DFT results

DFT-PBE predicts that a neutral potassium vacancy defect in trigonal K₂NaCl₃ in P3̄m1 (24-atom supercell) has a total magnetic moment per cell of 1 Bohr magnetons and a largest single-site spin moment (m_max) of 0.054 Bohr magnetons.